Computed values

PBEsol run on ReAlGe (I4mm), carriers: holes, per-atom: 0.1 finished: Tc at a hole doping level of 0.1 per atom = 0.0 K, anisotropic Tc at a doping of 0.1 holes per atom = 0.2 K, λep (hole-doped, 0.1 h⁺/atom) = 0.29, ω_log at 0.1 holes/atom = 19.5 meV